{"compound": "Nb2WMoSe8", "space_group": "Imm2, orthorhombic", "system": "ε_biax = -1.5% in the (010) plane", "method": "PBE+D3(BJ)", "maximum distance from Nb to its first-shell neighbors [Å]": 2.572, "strain along the (010) plane normal [%]": 0.574}
{"compound": "BiAsSe2Te", "space_group": "R3m, rhombohedral", "method": "LDA", "formation enthalpy [eV per atom]": -0.15}
{"compound": "Cd5Zn5S2Se8", "space_group": "Cm, monoclinic", "method": "Stillinger-Weber (force field)", "lowest q = 0 optical phonon frequency ν_opt (minus sign if imaginary) [cm-1]": 42.26}
{"compound": "Mg2ZnO3", "space_group": "P-3m1, trigonal", "system": "ε_biax = +1.2% in the (0001) plane", "method": "PBE0@PBE", "calculated energy band gap [eV]": 5.50}
{"compound": "Al2PAs", "space_group": "P3m1, trigonal", "method": "PET-OMAD-S (machine-learned potential)", "volume [Å3/atom]": 21.6}
{"compound": "LaScAl2O6", "space_group": "R32", "method": "PBE0", "calculated energy band gap [eV]": 6.34}
{"compound": "AlBNP", "space_group": "P-6m2, hexagonal", "method": "PBE+D3(BJ)", "volume [Å3/atom]": 15.0}
{"compound": "HfPtS4", "space_group": "P2/m, monoclinic", "system": "ε_biax = +0.8% in the (001) plane", "method": "PBE0+D3(BJ)", "calculated energy band gap [eV]": 1.98}
{"compound": "Zn2SeTe", "space_group": "P3m1", "method": "PBEsol", "elastic stiffness coefficient c13 [GPa]": 31.95, "elastic stiffness coefficient c33 [GPa]": 110.4, "elastic stiffness coefficient c44 [GPa]": 20.83, "Voigt-Reuss-Hill Poisson ratio ν_VRH": 0.304, "polycrystalline longitudinal elastic wave velocity vl [km/s]": 4.007, "polycrystalline transverse sound velocity [km/s]": 2.127}
{"compound": "Cs2PbMgBr6", "space_group": "P4/mmm, tetragonal", "method": "r2SCAN", "orientationally averaged effective hole mass (harmonic average) [m₀]": 0.220}
{"compound": "NbRu2Pt", "space_group": "Fm-3m, cubic", "method": "LDA", "N(E) within ~0.2 eV of EF [states/eV per atom]": 1.291, "Fermi-surface average of vF [10⁵ m/s]": 3.340}
{"compound": "Ni", "space_group": "Fm-3m", "system": "-1.5% biaxial strain in the (111) plane, other dimensions held", "method": "PBE", "calculated energy band gap [eV]": 0.00, "measured": "unstrained Ni (Fm-3m): band gap = 0 eV (a metal, no gap)"}